DFT results

r2SCAN+rVV10 gives the reaction H2O(g) → OH* + H* (dissociative adsorption) at the two atoms of one dimer (bare As and bare As) on InAs(001)-β2(2×4), clean (the dimer is a top one, 2.96 nm² cell) a d(O-As) of the new bond, product of 1.82 Å and a d(H-As) of the new bond, product of 1.51 Å.

DFT-HSE06 gives C on N's site next to Zn on Al's site in wurtzite AlN (P63mc) (in its lowest form at each charge) (remark: the spin is unsure; not checked against measurements) a formation energy change ΔE_form of the defect in charge state 0 for a -1.5% hydrostatic change in cell volume of 141 meV, a formation energy change ΔE_form of the defect in charge state 0 for a +1.5% hydrostatic change in cell volume of -142 meV, a formation energy at -2% (001) biaxial strain relative to the unstrained crystal, q = 0 of 484 meV, a formation energy at +2% (001) biaxial strain relative to the unstrained crystal, q = 0 of -471 meV, a change in defect formation energy at -1% strain under uniaxial stress along [100], charge state 0 of 75 meV and a change in defect formation energy at +1% strain under uniaxial stress along [100], charge state 0 of -93 meV.

r2SCAN+rVV10 gives a metal-ferroelectric-metal stack of (111)-oriented Pca2_1 ZrO2 and Ag(111) electrodes at zero bias (6 cation planes thick, fcc Ag strained to fit the film, abrupt single-domain model, polarization counted from cubic fluorite) (remark: this method missed its lab check; the electrode is strained by up to 6.2%; includes any change in the interface's bonding) an n-type SBH difference between polarization states (away from minus toward the electrode) of 0.48 eV and an effective screening length of 0.087 Å.

r2SCAN+rVV10 gives the reaction O-H* + Si2Cl6 → O-Si(SiCl3)Cl2* + HCl (first ligand exchange; SiCl3 = trichlorosilyl) on hydroxylated MgO(111), with 13.1 bridging OH per nm² (0.91 nm² cell) (remark: not checked against measurements; includes a rearrangement of the surface; that state lies past the path's highest saddle) an adsorption energy prior to reaction (negative values indicate binding) of -1.13 eV.

r2SCAN+rVV10 gives MgCp2 adsorbed on bare InP(110) (coverage 0.68 per nm², intact) (remark: partly dissociated, with a bond stretched by over 18%) an adsorbate net charge from Bader analysis of 0.19 e and an adsorption-induced vacuum level shift of -0.26 eV.

PBEsol ΔSCF on r2SCAN+rVV10 geometries predicts that a surface Al atom (bonded to 4 O, and to O of the adsorbate; 1.1 Å below the adsorbate-free surface's top heavy atom) beside intact adsorbed MeOH on clean surface of Al2O3 in the amorphous phase (coverage 0.90 per nm²) (remark: one small patch, and a learned potential made the glass; its calibration, in a metal, may not carry over; at best metastable, as a reacted form is lower) has a binding energy Eb of the aluminum 2p3/2 level with respect to the vacuum level of the surface without adsorbates (calibrated to one measured line) of 80.18 eV.

HSE06-D3(BJ)//r2SCAN+rVV10 gives the ligand transfer F* + SiCl2(CH3)2 → Cl* + SiFCl(CH3)2, which hands Cl to a top Pb atom (originally bonded to 7 F) on (111) face of β-PbF2 (1.35 nm² cell) (remark: r2SCAN+rVV10 missed its lab check on barriers; a barrierless path may exist; a lower path may exist) an activation energy from the initial state of 0.26 eV and a transition-state energy vs. reactants at infinite separation of -0.26 eV.

r2SCAN+rVV10 on r2SCAN geometries gives one impact of a neutral 25 eV Ar atom on β-Si3N4(0001) (6.0 NH2/nm², 6.0 NH/nm²) after adding 2.7 HCl/nm² (incident along the normal, on a line that passes 1.67 Å from Cl 1.9 Å above the top and 1.51 Å from H 0.5 Å above the top, slab at 0 K, at the moment of the greatest force on the projectile) (remark: not checked against measurements; one trajectory, not a mean) an E_pot relative to the resting slab plus the isolated projectile of 8.85 eV.

DFT-r2SCAN gives cubic BN (F-43m) with C on 3.12% of the N sites (2.7×10²¹ cm⁻³) (periodic array of neutral dopants, at the undoped r2SCAN lattice, site symmetry -43m) (remark: the same calculation in HSE06 missed its lab check; another form is close in energy, and other methods may prefer it) a SOC-induced change in optical effective mass (undoped host, rigid bands, same hole concentration) of 1 %.

rev-vdW-DF2 with HSE06 band edges gives an interstitial zinc atom (Zn_i) in magnesium aluminum oxide spinel (with the pure elements as reservoirs) (remark: a lower state may be missing; not checked against measurements) a midgap formation energy of 3.99 eV and a most stable charge state with the Fermi level at midgap of 2 e.

DD-r2SCAN gives germanium on the lanthanum site (Ge_La) in hexagonal lanthanum(III) oxide (#164) (net spin 0 μB at charge +1 and 1 μB at charge 0) (remark: one charge is never the lowest (negative U); such values missed their lab check) an E_abs for electron photoemission to the conduction band from q = 0 (vertical) of 3.57 eV.

DFT-r2SCAN gives the zirconium-hydrogen pair (Zr_Sc–H_i) in cubic scandium(III) oxide (#206) (charge 0, on the Sc site with 6 O at 2.08 to 2.16 Å, atom: O with 1 Zr at 2.07 Å and 3 Sc at 2.10 to 2.17 Å, 2.1 Å from the defect) a ground-state Bader charge of O of -1.37 e and a defect-induced change in the Bader charge on oxygen of 0.01 e.

harmonic transition-state theory on r2SCAN+rVV10//rev-vdW-DF2 predicts that SiH2I2(ads) → SiH2I(ads) + I(ads) on acac-precovered (1.9 nm⁻²) Ni/Si-terminated NiSi(111) (1.54 nm² cell, acac: acetylacetonate) (remark: the same calculation in rev-vdW-DF2 missed its lab check on clean surfaces' barriers; no saddle was found on the path) has a log10 of the forward rate coefficient in s⁻¹ at 200 °C of 12.4, a log10 of the forward rate coefficient in s⁻¹ at 300 °C of 12.6, a log10 of the forward rate coefficient in s⁻¹ at 400 °C of 12.8 and a log10 of the reverse rate coefficient in s⁻¹ per surface site at 300 °C, for unit coverages of the reacting species of -1.1.

HISS predicts that V_O with 2 added H near the a-HfO2/a-SiO2 interface (5.5 Å into the amorphous SiO2 from interface 1) (remark: one site in one model; a metastable level in HSE06; the same calculation in HSE06 missed its lab check) has a +1/0 trap level above the valence band edge of amorphous HfO2 of 1.00 eV.

optB88-vdW//rev-vdW-DF2 gives the bond scission of adsorbed RuH(PF3)4 that gives Ru(PF3)4* and H* on ruthenium (0001) (remark: the same calculation in rev-vdW-DF2 missed its lab check; a bond is so stretched that an adsorbate may be little more than its pieces) a transition-state energy relative to the adsorbed reactant of 0.07 eV.

PBEsol + harmonic transition-state theory on rescaled r2SCAN geometries and vibrations predicts that I migration by the interstitial mechanism in IrAl (Pm-3m) (under 1 bar each of HI and H2, as if the solution stayed dilute and no compound formed) (remark: not checked against measurements; the real crystal is probably full of vacancies, unlike this ideal one; the small cell strains the interstitial, raising its energy; the small cell strains the saddle, raising its energy) has a log10 permeability in atoms/(m·s) at 100 °C of -177.5, a log10 permeability in atoms/(m·s) at 400 °C of -90.9 and a log10 permeability in atoms/(m·s) at 800 °C of -50.6.